DFT results

1. pristine TiN(100), Mo(CO)6 adsorbed on a full inhibitor layer of hexafluoroacetylacetone (enol) (bound by Hhfac → C5HO2F6* + ½ H2; 2.8 per nm²), less one molecule per cell,, 1.78 nm² supercell: r2SCAN+rVV10 (remark: its electronic state is in doubt) closest approach of the molecule's O to any surface Ti atom 2.27 Å, elevation of the precursor's Mo above the highest non-hydrogen atom of the undisturbed layer -0.6 Å, adsorbate net charge from Bader analysis -0.01 e